First-principles data

At the rev-vdW-DF2 level, the band of the Ge-Si stretch of SiH2 bonded to Ge and Si (mixed with the motion of the slab's own bonds; one mode per cell) at the reacting site after the step Si2H6(g) → Si2H5* + H* (at the two atoms of one dimer (bare Si and bare Ge)) on (2×1) reconstruction of clean Si(001) (2.4 nm² supercell) (remark: the product may have lower forms) shows a harmonic wavenumber of 328 cm-1.
At the r2SCAN+rVV10 level, the band of the Si-C stretch of CH3 bonded to Si (mixed with the motion of the slab's own bonds; 8 modes per cell) on α-cristobalite SiO2(101) with 4.9 Si-CH3 per nm² (1.6 nm² cell) (remark: such values missed their lab check in r2SCAN+rVV10; less sure, as it couples to atoms that were held) shows a harmonic wavenumber (intensity-weighted mean) of 772 cm-1 and a harmonic wavenumber with D in place of H of 696 cm-1.